DFT results

AlNi (space group Pm-3m), atomic fluorine adsorbed on the (110) surface, surface: vicinal (5 4 -1), unreconstructed, step direction: [1-11], terrace width: 10.5 Å, coverage: 1 F per 9.9 Å of step, site: terrace center, Al neighbors: 1 (terrace) by PBEsol (remark: converged only to about 0.04 eV) -> ΔΦ relative to the clean surface 0.45 eV
the reaction HCOOH* → HCO* + OH* on Mo(110) precovered with 2.7 N(CH3)2 per nm², 1.12 nm² cell by optB88-vdW//rev-vdW-DF2 (remark: the same calculation in rev-vdW-DF2 missed its lab check on clean surfaces' barriers; any barrier to entering the layer is left out) -> E<sub>a</sub>,app (from the gas-phase reactant) -1.48 eV
acetic acid adsorbed on AlN(10-10), with one F on each top Al and one H on each top N, adsorbed as the whole molecule, 1.08 per square nanometre by RPBE-D3//r2SCAN+rVV10 (remark: not checked against measurements) -> adsorbate binding energy E<sub>b</sub> (more negative = stronger binding) -0.71 eV
Rh<sub>3</sub>Li (space group Imm2), (010)-oriented single crystal, current in the (010) plane at 90° to [100], completely diffuse boundary scattering at the surfaces by r2SCAN + a Boltzmann size-effect model (remark: not checked against measurements; its bulk resistivity comes from a calculation that missed its lab check) -> ρ(295 K) of a square wire, w = h = 5 nm 24.4 μΩ·cm, ρ(295 K) of a square wire, w = h = 10 nm 18.0 μΩ·cm, ρ(295 K) of a square wire, w = h = 20 nm 14.9 μΩ·cm
ferroelectric orthorhombic HfO<sub>2</sub>, scandium at the hafnium position neighboring nitrogen at the oxygen position, charge +3, spin 1/2, on the O site with 3 Hf at a mean 2.10 Å, about C1 symmetry, nucleus: O with 4 Hf at 2.12 to 2.28 Å, 2.51 Å from the atom with the most spin by PBEsol on HSE06 geometries (remark: the electron may be partly the host's own) -> isotropic hyperfine interaction with the oxygen-17 nucleus -3.50 MHz, anisotropic ¹⁷O hyperfine coupling constant b (A∥ = a + 2b) -3.58 MHz, oxygen-17 quadrupole coupling constant (QCC) -1.36 MHz, net unpaired spin inside the atomic Voronoi polyhedron 0.022 electrons
gas-phase protolysis WH2Cp2 + PH3 → WH2(PH2)Cp + CpH by PW6B95-D3(BJ)//ωB97X-D3(BJ) (remark: the same calculation in ωB97M-V missed its lab check on activation energies) -> singlet TS enthalpy at 298 K with respect to the isolated reactants (step 2 of 2) 187.0 kJ mol⁻¹
substitutional Se on the site of a threefold N with three Ga neighbours, near an interface of SiO<sub>2</sub> on polar Al<sub>0.25</sub>Ga<sub>0.75</sub>N, 1.1 Å deep in Al<sub>0.25</sub>Ga<sub>0.75</sub>N, interface 2, N-face (000-1) Al<sub>0.25</sub>Ga<sub>0.75</sub>N/SiO<sub>2</sub> by HSE06 (remark: one site in one model; the defect moves or rebonds away from this site; this method missed its lab check) -> isotropic HFCC (17O) of the atom with the largest spin population, charge state +1 -91.9 MHz
zinc-blende ZnTe, silicon at the tellurium position, dopant-favourable growth limit, (Δμ_Si, Δμ_Te) = (0, -1.07) eV with respect to the elements by r2SCAN+rVV10 with HSE06 band edges (remark: the defect may not keep this charge in a larger cell; not checked against measurements) -> charge-state +2 formation energy (E<sub>F</sub> at the VB maximum) 3.03 eV
ZrHfO<sub>4</sub> (space group Pc), yttrium at the zirconium position neighboring fluorine at the oxygen position, polar orthorhombic phase, Hf and Zr in alternate (001) planes, charge +1, spin 1/2, on the O site with 1 Hf and 2 Zr at a mean 2.11 Å, about C1 symmetry, nucleus: Hf with 7 O at 2.04 to 2.22 Å, 2.17 Å from the atom with the most spin by HSE06 (remark: a lower, rearranged state exists; the isotropic part lacks core polarization) -> smallest-magnitude principal value of the ¹⁷⁷Hf hyperfine tensor -18.9 MHz, hafnium-177 hyperfine interaction tensor eigenvalue with the middle absolute value -20.3 MHz, ¹⁷⁷Hf HFC principal value A<sub>ii</sub> (greatest in magnitude) -21.8 MHz
cluster of 2 Sb atoms on a single layer of 1T-PtSe<sub>2</sub>, most stable 3D or vertical isomer by r2SCAN+rVV10 -> min. d(Sb–Sb), intracluster 2.49 Å, shortest bond length to surface Se 3.59 Å, net atomic charge summed over the cluster, Bader method 0.07 e, net Hirshfeld spin moment of the cluster 0.0 μB, adhesion energy from a single-point free-cluster reference at the supported geometry (positive if bound) 0.31 eV
reaction Ni(EtCp)2* → Ni(EtCp)* + (EtCp)* on Ni/Si-terminated NiSi(010) (axes b < a < c) by harmonic transition-state theory on r2SCAN+rVV10//rev-vdW-DF2 (remark: the same calculation in rev-vdW-DF2 missed its lab check on barriers; DFT didn't follow the whole path) -> decadic logarithm of the forward rate coefficient in s⁻¹ at 200 °C -1.0, decadic logarithm of the forward rate coefficient in s⁻¹ at 300 °C 1.4, decadic logarithm of the forward rate coefficient in s⁻¹ at 400 °C 3.1, log10 of the reverse rate constant in s⁻¹ at 300 °C, per site at unit coverages -22.5, log₁₀ of the surface reaction probability per collision from the gas phase at 300 °C 0.0
amorphous In-Ga-Zn oxide (In:Ga:Zn = 5:1:3), defect-free by r2SCAN (remark: such values missed their lab check, which had only other elements; a learned potential made the glass) -> average absolute indium-115 quadrupole coupling constant C_Q (mean of 6 quenched samples) 197 MHz, lowest per-sample mean magnitude of the ¹¹⁵In nuclear quadrupole coupling constant C_Q across 6 quenched samples 178 MHz, ¹¹⁵In NMR quadrupolar coupling C_Q (mean absolute value, maximum over 6 melt-quench models) 207 MHz, 1σ variation of the mean ¹¹⁵In C_Q magnitude across 6 quenched samples 11 MHz
a-InGaZnO<sub>4</sub> terminated by OH at an areal density of 6.9 nm⁻², band of the O-H stretch of weakly hydrogen-bonded OH bonded to Ga and In (one mode per cell) at the reacting site after the step O-H* + Si(OEt)4 → O-Si(OEt)3* + EtOH, computational cell 1.2 nm² in area by r2SCAN+rVV10 (remark: such values missed their lab check in r2SCAN+rVV10; one small patch, and a learned potential made the glass; the product may have lower forms; rough for a hydrogen-bonded group) -> anharmonic wavenumber estimated from a Morse potential 3541 cm^-1
amorphous InZnO_x (In/Zn = 1/2), In atom (bonded to 6 O; 3.93 Å from the defect) at an O vacancy holding one H (charge +1; as H on metal; the missing O was bonded to 2 In and 2 Zn; nearest metals Zn at 2.0 Å, In at 2.1 Å, Zn at 2.1 Å, In at 2.5 Å and Zn at 2.9 Å) by LAK on r2SCAN geometries (remark: such values missed their lab check, which had only other elements; a learned potential made the glass) -> ¹¹⁵In C_Q 96 MHz
interstitial O near the interface of SiO2 on the polar faces of 4H-SiC (model 3), 5.6 Å into the 4H-SiC from interface 1, the Si face, (0001), of 4H-SiC against SiO2, bonded to 1 C + 2 Si at charge +2, bonded to 4 Si at charge -2 by TASK (remark: one site in one model; a charge may be bound only by the small cell; its depth differs with its charge; the same calculation in HSE06 missed its lab check) -> U_eff = E(q+1) + E(q−1) − 2E(q) at q = 0 3.30 eV, U_eff = E(q+1) + E(q−1) − 2E(q) at q = -1 -2.32 eV
elementary step CH<sub>2</sub>C* → CHC* + H* on the Al termination of Al<sub>3</sub>Ti(110) at 10.7 nm⁻² C precoverage, slab area 1.4 × 10⁻¹⁴ cm² per cell by optB88-vdW//rev-vdW-DF2 (remark: the same calculation in rev-vdW-DF2 missed its lab check on clean surfaces' barriers; the layer has a lower arrangement that the search missed; the surface itself rearranges; counts from the reactant's rearranged layer; may include a further rebuilding of the surface) -> change in apparent activation energy relative to the clean surface, both measured from the gas phase -1.28 eV
amorphous multicomponent oxide with In, Ga and Zn cations in a mole ratio of 1:3:6, Zn atom (bonded to 4 O; 3.14 Å from the defect) at interstitial H (charge -1; as a hydroxyl; nearest metals Ga at 2.5 Å, Zn at 2.5 Å, In at 3.0 Å, In at 3.0 Å and Ga at 3.0 Å) by r2SCAN (remark: such values missed their lab check; a learned potential made the glass; it may ionize in a larger cell; metals trap two of the electrons, and in HSE06 such forms are almost never as stable as charge +1) -> ⁶⁷Zn quadrupolar coupling constant C_Q 12.8 MHz, quadrupolar asymmetry parameter η<sub>Q</sub> 0.80
rutile GeO<sub>2</sub> (space group P4<sub>2</sub>/mnm), nitrogen at the oxygen position neighboring aluminum at the germanium position, charge +1, spin 1/2, about C1 symmetry, nucleus: Ge with 6 O at 1.82 to 2.03 Å, 2.78 Å from the atom with the most spin by PBEsol on HSE06 geometries (remark: this charge is never the stable one; the isotropic part lacks core polarization) -> ⁷³Ge Fermi contact hyperfine interaction -11.3 MHz, uniaxial part (A∥ − A<sub>iso</sub>)/2 of the Ge-73 hyperfine tensor -0.91 MHz
cubic diamond (Fd-3m) with 1.56% substitution of C by Te (dopant density 2.8×10²¹ cm⁻³), neutral dopants in a periodic supercell, lattice constants fixed at the undoped r2SCAN values, 3m site symmetry, without SOC by TASK on r2SCAN geometries (remark: not checked against measurements; another form is close in energy, and other methods may prefer it) -> doping-induced valence band edge shift (aligned at the host cores) 0.091 eV, spectral weight retained by the valence band edge 91 %, Te-projected weight of the valence-band edge 5.4 %
aqueous Si–N bond cleavage in Si(NH<sub>2</sub>)<sub>3</sub>-NH<sub>2</sub> (Si3N4 cluster model) by H2O with the assistance of HF, extra explicit waters: 3, etchant: 1 M, mechanism: associative by LC-ωPBE-D3(BJ)/SMD//B3LYP-D4 (remark: this method missed its lab check; the change with temperature is unreliable; another of the molecules may react from a side branch more easily; ωB97M-V's Si-N barriers are far below those from measured etch rates) -> log10 of the pseudo-first-order Eyring rate constant per bond in s⁻¹ at 80 °C and 1 mol/L etchant 5.9
an extra C atom in amorphous Ru37Ta37N26, in one cell, at the highest saddle of the easiest endless path, with nearby atoms Ru 1.83, Ru 1.88, Ru 2.02, Ru 2.11 Å away, without zero-point energy by r2SCAN (remark: not checked against measurements; an unconverged hop may be higher; for H in metallic glasses such barriers are mostly above the measured ones; a learned potential made the glass) -> permeation activation energy E<sub>perm</sub> per atom, with bulk diamond as carbon reference 1.58 eV, energy barrier to diffusion E<sub>diff</sub> 1.96 eV
oxygen-vacancy–hydrogen complex near the amorphous HfO<sub>2</sub>/amorphous SiO<sub>2</sub> interface (model no. 2), 1.0 Å into the a-HfO<sub>2</sub> from interface 1 by HSE06 (remark: one site in one model; a lower structure may be missing; the passivant doesn't stay bonded at the defect; a nearby site is lower; a lower state of another sort isn't counted; its depth differs with its charge; not checked against measurements) -> ΔE<sub>pass</sub> relative to H<sub>2</sub> molecules, E<sub>F</sub> at mid-gap of a-HfO<sub>2</sub> (negative = exothermic) -0.57 eV
hydroxylated w-ZnO(10-10) (3.0 terminal OH, 3.0 bridging OH and 3.0 H<sub>2</sub>O per nm²), reaction O-H* + InMe3 → O-InMe2* + CH4 (first ligand exchange), slab model with a 1.34 nm² lateral cell by transition-state theory on HSE06-D3(BJ)//r2SCAN+rVV10 (remark: r2SCAN+rVV10 missed its lab check on barriers; other bonds change too) -> lg(k/s⁻¹), adsorbed state → TS, at 100 °C 5.0, lg(k/s⁻¹), adsorbed state → TS, at 200 °C 6.8, lg(k/s⁻¹), adsorbed state → TS, at 300 °C 7.9, lg(k/s⁻¹), adsorbed state → TS, at 400 °C 8.7
atomic Al adsorbed on Al-terminated γ-TiAl(110) precovered with 15.3 Al per nm², slab area 1.37 × 10⁻¹⁴ cm² per cell by RPBE//rev-vdW-DF2 (remark: the same calculation in rev-vdW-DF2 missed its lab check on clean surfaces) -> formation energy with respect to Al(s) -0.04 eV, ΔE<sub>ads</sub> relative to the clean surface (positive = weaker adsorption) -0.33 eV
amorphous multicomponent oxide with In, Ga and Zn cations in a mole ratio of 3:2:1, In atom (bonded to 4 O and 1 H; to 5 O without the defect; 1.87 Å from the defect) at interstitial H (charge -1; as H on metal; nearest metals In at 1.8 Å, In at 1.9 Å, In at 2.7 Å, In at 3.0 Å and Zn at 3.2 Å) by HSE06 on r2SCAN geometries (remark: such values missed their lab check, which had only other elements; a learned potential made the glass; usually not the lowest form at this charge) -> ¹¹⁵In C_Q 318 MHz
fluorinated α-Al2O3(0001), with 10.2 F per nm², ligand transfer F* + HI → I* + HF, which hands I to a top Al atom (originally bonded to 2 O and 2 F), 1.37 nm² cell by r2SCAN+rVV10 (remark: not checked against measurements; the starting site has a lower form) -> E<sub>ads</sub> before reaction (negative = bound) -0.34 eV, overall reaction energy, separated reactants to separated products 0.28 eV, reaction energy before product desorption, relative to the separated reactants 0.04 eV, desorption energy of the product molecule 0.24 eV
beta-Si<sub>3</sub>N<sub>4</sub>, magnesium at the silicon position neighboring hafnium at the silicon position, charge 0, atom: N with 1 Si at 1.65 Å, 1 Hf at 1.87 Å and 1 Mg at 1.92 Å, 1.9 Å from the defect by PBEsol ΔSCF on r2SCAN geometries (remark: such values missed their lab check) -> N 1s core-level shift relative to the same site in the perfect crystal -1.96 eV, N 1s core-level shift with respect to the site-averaged pristine bulk value -1.86 eV
monoclinic ZrO<sub>2</sub> (space group P2<sub>1</sub>/c), silicon at the zirconium position neighboring fluorine at the oxygen position, charge 0, spin 1/2, on the O site with 4 Zr at a mean 2.21 Å, about C1 symmetry, nucleus: O with 1 Si at 1.67 Å and 2 Zr at 2.13 to 2.20 Å, 1.67 Å from the atom with the most spin by HSE06 (remark: this charge is never the stable one) -> atomic p spin population ρ<sub>p</sub> (PAW sphere) 0.045 electrons
Au (space group Fm-3m), neutral Au vacancy by r2SCAN (remark: not checked against measurements) -> defect formation energy, ΔE<sub>f</sub> 0.43 eV
amorphous GaZnO_x (Ga/Zn = 1/5), O atom (bonded to 1 Ga and 2 Zn; 3.14 Å from the defect) at an O vacancy holding one H (charge +1; as H on metal; the missing O was bonded to 1 Ga and 3 Zn; nearest metals Ga at 1.8 Å, Zn at 2.1 Å, Zn at 2.6 Å, Zn at 2.8 Å and Ga at 3.2 Å) by HSE06 on r2SCAN geometries (remark: such values missed their lab check; a learned potential made the glass) -> nuclear quadrupole coupling constant C_Q of ¹⁷O 3.69 MHz
gaseous IrH(hfac)(OH)(CO), hfac: hexafluoroacetylacetonate by ωB97X-D3(BJ) -> μ 1.56 D
C_S in the top S plane paired with the nearest-site C_S in the bottom plane of free-standing ML 2H-MoS<sub>2</sub> by dielectric-dependent range-separated hybrid r2SCAN -> highest accessible stable charge state q 1 e, lowest thermodynamically stable charge state -2 e